First-principles data

Fe2PtNi9 in P4/mmm, under biaxial strain of +1.5% in the (100) plane / EAM (force field) / E_strain: 2.469 meV atom⁻¹ / direction-averaged in-plane stress σip (positive for tension): 2.232 GPa